Computed values

## Rb2Sc2PaTe6 [C2/m]
r2SCAN+rVV10 shifted to the HSE06 gap results
theoretical optical absorption onset relative to Eg: 0.38 eV
optical absorption edge at 10 μm⁻¹ (direct transitions only): 3.44 eV
linear absorption coefficient (direct transitions, 589 nm): 1.7 per μm
maximum theoretical PV efficiency for a 0.5-micrometer-thick absorber (direct absorption only): 11.9 %

## AgZn2AlTe4 [I-42m]
r2SCAN+rVV10 shifted to the HSE06 gap results
theoretical optical absorption onset relative to Eg: 0.09 eV
optical absorption edge at 10 μm⁻¹ (direct transitions only): 3.06 eV
linear absorption coefficient (direct transitions, 589 nm): 0.28 per μm
maximum theoretical PV efficiency for a 0.5-micrometer-thick absorber (direct absorption only): 18.2 %

## lanthanum titanium oxynitride [P1, No. 1]
r2SCAN shifted to the HSE06 gap results
theoretical optical absorption onset relative to Eg: 0.56 eV
optical absorption edge at 10 μm⁻¹ (direct transitions only): 2.81 eV
linear absorption coefficient (direct transitions, 589 nm): 2.9 per μm
maximum theoretical PV efficiency for a 0.5-micrometer-thick absorber (direct absorption only): 15.1 %

## Pm6TcO12 [R-3, No. 148]
r2SCAN shifted to the HSE06 gap results
remark: 4f levels left out
theoretical optical absorption onset relative to Eg: 0.07 eV
optical absorption edge at 10 μm⁻¹ (direct transitions only): 3.13 eV
linear absorption coefficient (direct transitions, 589 nm): 0.00 per μm
maximum theoretical PV efficiency for a 0.5-micrometer-thick absorber (direct absorption only): 13.2 %

## CuBe2GaTe4 [I-42m, No. 121]
r2SCAN+rVV10 shifted to the HSE06 gap results
theoretical optical absorption onset relative to Eg: 0.75 eV
optical absorption edge at 10 μm⁻¹ (direct transitions only): 2.69 eV
linear absorption coefficient (direct transitions, 589 nm): 0.00 per μm
maximum theoretical PV efficiency for a 0.5-micrometer-thick absorber (direct absorption only): 9.2 %

## CaCuO(AsO4) [P2_12_12_1, No. 19]
r2SCAN shifted to the HSE06 gap results
theoretical optical absorption onset relative to Eg: 0.20 eV
optical absorption edge at 10 μm⁻¹ (direct transitions only): 2.88 eV
linear absorption coefficient (direct transitions, 589 nm): 0.00 per μm
maximum theoretical PV efficiency for a 0.5-micrometer-thick absorber (direct absorption only): 10.2 %

## ordered CaTe0.8S0.2 [Immm, No. 71]
r2SCAN+rVV10 shifted to the HSE06 gap results
theoretical optical absorption onset relative to Eg: 1.04 eV
optical absorption edge at 10 μm⁻¹ (direct transitions only): 3.48 eV
linear absorption coefficient (direct transitions, 589 nm): 0.00 per μm
maximum theoretical PV efficiency for a 0.5-micrometer-thick absorber (direct absorption only): 2.0 %

## RbHgF [P4/nmm]
r2SCAN+rVV10 shifted to the HSE06 gap results
theoretical optical absorption onset relative to Eg: 0.42 eV
optical absorption edge at 10 μm⁻¹ (direct transitions only): 1.95 eV
maximum theoretical PV efficiency for a 0.5-micrometer-thick absorber (direct absorption only): 17.7 %

## BaCaGe [Pnma]
r2SCAN shifted to the HSE06 gap results
theoretical optical absorption onset relative to Eg: 0.03 eV
optical absorption edge at 10 μm⁻¹ (direct transitions only): 1.34 eV
linear absorption coefficient (direct transitions, 589 nm): 41 per μm
maximum theoretical PV efficiency for a 0.5-micrometer-thick absorber (direct absorption only): 21.5 %

## CsTlNpSe3 [P2_1/m, No. 11]
r2SCAN+rVV10 shifted to the HSE06 gap results
theoretical optical absorption onset relative to Eg: 0.22 eV
optical absorption edge at 10 μm⁻¹ (direct transitions only): 2.14 eV
linear absorption coefficient (direct transitions, 589 nm): 7.2 per μm
maximum theoretical PV efficiency for a 0.5-micrometer-thick absorber (direct absorption only): 20.7 %

## CaIrSiO6 [P-31c]
r2SCAN shifted to the HSE06 gap results
theoretical optical absorption onset relative to Eg: 0.12 eV
optical absorption edge at 10 μm⁻¹ (direct transitions only): 2.15 eV
linear absorption coefficient (direct transitions, 589 nm): 3.7 per μm
maximum theoretical PV efficiency for a 0.5-micrometer-thick absorber (direct absorption only): 24.6 %

## Ba5TiN4F2 [Amm2, No. 38]
r2SCAN shifted to the HSE06 gap results
theoretical optical absorption onset relative to Eg: 0.22 eV
optical absorption edge at 10 μm⁻¹ (direct transitions only): 2.93 eV
linear absorption coefficient (direct transitions, 589 nm): 2.8 per μm
maximum theoretical PV efficiency for a 0.5-micrometer-thick absorber (direct absorption only): 22.8 %

## Na3BiNp2Se6 [C2/m, No. 12]
r2SCAN+rVV10 shifted to the HSE06 gap results
theoretical optical absorption onset relative to Eg: 0.14 eV
optical absorption edge at 10 μm⁻¹ (direct transitions only): 2.61 eV
linear absorption coefficient (direct transitions, 589 nm): 0.00 per μm
maximum theoretical PV efficiency for a 0.5-micrometer-thick absorber (direct absorption only): 11.5 %

## AuAlS2 [C2/c]
r2SCAN shifted to the HSE06 gap results
theoretical optical absorption onset relative to Eg: 0.58 eV
optical absorption edge at 10 μm⁻¹ (direct transitions only): 3.05 eV
linear absorption coefficient (direct transitions, 589 nm): 1.3 per μm
maximum theoretical PV efficiency for a 0.5-micrometer-thick absorber (direct absorption only): 13.5 %

## Cs2Na2CeS4 [C2/m, No. 12]
r2SCAN+rVV10 shifted to the HSE06 gap results
theoretical optical absorption onset relative to Eg: 0.35 eV
optical absorption edge at 10 μm⁻¹ (direct transitions only): 2.71 eV
linear absorption coefficient (direct transitions, 589 nm): 0.00 per μm
maximum theoretical PV efficiency for a 0.5-micrometer-thick absorber (direct absorption only): 11.9 %

## K2CaCdP2 [Ibam, No. 72]
r2SCAN+rVV10 shifted to the HSE06 gap results
theoretical optical absorption onset relative to Eg: 0.32 eV
optical absorption edge at 10 μm⁻¹ (direct transitions only): 2.75 eV
linear absorption coefficient (direct transitions, 589 nm): 0.64 per μm
maximum theoretical PV efficiency for a 0.5-micrometer-thick absorber (direct absorption only): 16.5 %

## AgCd2WO6 [C2/m]
r2SCAN shifted to the HSE06 gap results
theoretical optical absorption onset relative to Eg: 0.14 eV
optical absorption edge at 10 μm⁻¹ (direct transitions only): 2.01 eV
linear absorption coefficient (direct transitions, 589 nm): 36 per μm
maximum theoretical PV efficiency for a 0.5-micrometer-thick absorber (direct absorption only): 9.6 %

## Rb2NbBr4Cl2 [I4/mmm, No. 139]
r2SCAN+rVV10 shifted to the HSE06 gap results
theoretical optical absorption onset relative to Eg: 0.26 eV
optical absorption edge at 10 μm⁻¹ (direct transitions only): 3.02 eV
linear absorption coefficient (direct transitions, 589 nm): 0.042 per μm
maximum theoretical PV efficiency for a 0.5-micrometer-thick absorber (direct absorption only): 4.5 %

## ordered NaNbSe0.5S1.5 [P3m1, No. 156]
r2SCAN shifted to the HSE06 gap results
theoretical optical absorption onset relative to Eg: 0.55 eV
optical absorption edge at 10 μm⁻¹ (direct transitions only): 1.76 eV
linear absorption coefficient (direct transitions, 589 nm): 32 per μm
maximum theoretical PV efficiency for a 0.5-micrometer-thick absorber (direct absorption only): 17.5 %

## AgAl2Te3Br [Cm, No. 8]
r2SCAN+rVV10 shifted to the HSE06 gap results
theoretical optical absorption onset relative to Eg: 0.35 eV
optical absorption edge at 10 μm⁻¹ (direct transitions only): 3.57 eV
linear absorption coefficient (direct transitions, 589 nm): 0.00 per μm
maximum theoretical PV efficiency for a 0.5-micrometer-thick absorber (direct absorption only): 12.8 %

## Ti3Pt4Sb4 [I-42m, No. 121]
r2SCAN shifted to the HSE06 gap results
theoretical optical absorption onset relative to Eg: 0.51 eV
optical absorption edge at 10 μm⁻¹ (direct transitions only): 2.19 eV
linear absorption coefficient (direct transitions, 589 nm): 4.8 per μm
maximum theoretical PV efficiency for a 0.5-micrometer-thick absorber (direct absorption only): 16.9 %

## Li2Tl2PuSe4 [C2/m, No. 12]
r2SCAN+rVV10 shifted to the HSE06 gap results
theoretical optical absorption onset relative to Eg: 0.21 eV
optical absorption edge at 10 μm⁻¹ (direct transitions only): 1.78 eV
linear absorption coefficient (direct transitions, 589 nm): 19 per μm
maximum theoretical PV efficiency for a 0.5-micrometer-thick absorber (direct absorption only): 25.8 %

## Cs2Ga2As2O [C2/m]
r2SCAN+rVV10 shifted to the HSE06 gap results
theoretical optical absorption onset relative to Eg: 0.41 eV
optical absorption edge at 10 μm⁻¹ (direct transitions only): 2.80 eV
linear absorption coefficient (direct transitions, 589 nm): 1.0 per μm
maximum theoretical PV efficiency for a 0.5-micrometer-thick absorber (direct absorption only): 18.4 %

## EuGdAl3O7 [P21]
r2SCAN shifted to the HSE06 gap results
theoretical optical absorption onset relative to Eg: 0.17 eV
optical absorption edge at 10 μm⁻¹ (direct transitions only): 2.29 eV
linear absorption coefficient (direct transitions, 589 nm): 0.47 per μm
maximum theoretical PV efficiency for a 0.5-micrometer-thick absorber (direct absorption only): 16.0 %